crystal; space group; case; theory; remark; calculated band gap [eV]
FeB2O4; #15; -; HSE; not the ground state; 3.59
cesium potassium gold phosphide (CsK3Au2P2); #6; -; HSE; -; 1.46
calcium magnesium sulfide (Ca2MgS3); #9; on the lattice of Ca2MgSe3; HSEsol; -; 3.84
InGa2B2As5; R3m; at 1.5 GPa; HSE; -; 0.25